Simulation summary

When Zr substituting for Y paired with an O self-interstitial in cubic yttria (Ia-3) (charge 0, spin 1/2, on the Y site with 6 O at a mean 2.28 Å, about C1 symmetry, nucleus: Zr with 7 O at 2.12 to 2.25 Å, part of the defect, 2.12 Å from the atom with the most spin) is calculated with PBEsol on HSE06 geometries (remark: this charge is never the stable one; the sign means little, as η is near 1), the quadrupole interaction constant eQV_zz/h for zirconium-91 is -18.4 MHz. We ran PBEsol at r2SCAN's lattice on Si substituting for Zr paired with Ta substituting for Zr in monoclinic zirconium dioxide (P2_1/c) (q = -1, point group C1) and found that its mean Si–O distance (defect Si to 3 O neighbours) is 1.779 Å. We ran DFT-r2SCAN on Si on Hf's site next to W on Hf's site in monoclinic HfO2 (P21/c) (in its lowest form at each charge) (remark: the supercell may bias an open shell's anisotropy; not checked against measurements) and found that its sensitivity of the defect formation energy to biaxial tensile strain in the (001) plane, charge state +1, electron chemical potential at the VBM is 161 meV/% and its slope of defect formation energy vs. tensile strain, uniaxial stress along [100], charge +1, Fermi level at the valence band edge is 18 meV/%. We ran DFT-PBEsol on the Σ9 (221)[1-10] symmetric tilt grain boundary in fcc Al (pulled along its normal at 0 K with the lateral lattice held, 80-site bicrystal 5.6 Å across at its narrowest with boundaries 14 Å apart, 450 eV cutoff, strain counted from the clean bicrystal's length, tension positive) (remark: not fully relaxed; a rearranged structure's, as it has already given way in part) and found that its normal stress σ at a strain of 27% is 6.5 GPa.